Simulation summary

compound, space group, system, experimental value, functional, ΔEf [eV per atom]
strontium rhodium carbide (Sr4Rh3C5), C2/m, -, -, DFT (PBEsol), -0.13
MgGe2O3, Pnma, -, -, DFT (r2SCAN), -1.72
Cu2HgGeSeS3, Cm, -, -, r2SCAN+rVV10, -0.36
CoNi8, I4/mmm, -, -, DFT (r2SCAN), -0.01
calcium aluminum oxide (Ca5Al6O14), Cmc2_1, -, -, r2SCAN0, -3.36
Ti-Ni-Ga compound Ti4Ni3Ga, R-3m, -, -, DFT (r2SCAN), -0.38
thorium molybdenum carbide (Th2Mo2C3), C2/m, -, -, DFT (r2SCAN), -0.38
Ge5Te6, R-3m, -, -, DFT (r2SCAN), -0.02
strontium indium iridium oxide (Sr3InIrO6), R-3c, -, -, DFT (r2SCAN), -2.33
RuNbO4, C2/m, no spin, -, DFT (r2SCAN), -2.03
Ca2AsTe, C2/m, -, -, DFT (r2SCAN), -1.44
scandium hafnium nitride (Sc4HfN5), I4/mmm, -, -, DFT (r2SCAN), -2.17
wurtzite ZnSe, P63mc, -, ZnSe (F-43m): formation enthalpy = -38 kcal/mol (298 K), DFT (r2SCAN), -0.85
ordered Mg0.5Cd0.5O, Pna2_1, -, -, HSEsol, -1.90
Fe-Co compound Fe3Co5, P4/mmm, -, -, DFT (r2SCAN), -0.14
Cu2CdSnSeS3, Cm, -, -, HSE06+D3, -0.50